First-principles data

Compound & Symmetry & System & Theory & Computed band gap [eV] & experiment \\
\hline
Pd6Sn2Si & - & (10-10) film, about 12 Å thick (on the ordered crystal's own axes), with Ag for the outermost Pd & HISS+SOC & 0.00 & - \\
(110) Pd$_2$NiAu$_3$Sn$_6$ surface & No. 12 & 4.0 Å film & HSE06 & 0.00 & - \\
NiCl$_2$ & No. 14 & - & r2SCAN+rVV10 & 0.37 & NiCl2 (R-3m): band gap 4.7 eV \\
V$_9$Se$_8$ & No. 1 & - & LDA & 0.00 & - \\
Nb4MoGe3 & I4/mcm & (101) surface, 6.8 Å film & HSE06 & 0.00 & - \\
PrMn$_2$Ge$_2$ & No. 139 & - & BLYP+U & 0.00 & - \\
Y$_3$RhGa$_3$Sn$_2$ & - & (10$\bar{1}$0)-oriented film, about 12 Å thick (on the ordered crystal's own axes), with Pb for the outermost Sn & HSE06 & 0.00 & - \\
(100) Sc$_2$Se surface & No. 62 & 10.8 Å film & HSE06 & 0.00 & - \\
(010) SrAu$_2$Sn$_2$ surface & No. 11 & 9.2 Å film & HSEsol & 0.00 & - \\
NbTeSeI$_2$ & No. 12 & atomically thin sheet, 2 layers & r2SCAN+D3(BJ) & 1.01 & - \\
Cu$_3$InTiSe$_4$ & No. 215 & - & M06-SX & 2.28 & - \\
LaIr2B2C & I4/mmm & (100) surface, 7.7 Å film & rev-vdW-DF2 & 0.00 & - \\